monoclinic HfO2 (P21/c), interstitial Mo, charge -3, spin 1/2, about C1 symmetry, nucleus: Mo with 4 O at 2.10 to 2.23 Å and 6 Hf at 2.55 to 2.75 Å, part of the defect and with the most spin
functional: PBEsol on HSE06 geometries
remark: transition-metal guests' couplings missed their lab check; this charge is never the stable one; the orbital term is left out, and may be large
isotropic ⁹⁵Mo hyperfine coupling a: -158 MHz
axial ⁹⁵Mo hyperfine coupling b (A∥ = a + 2b): -19.2 MHz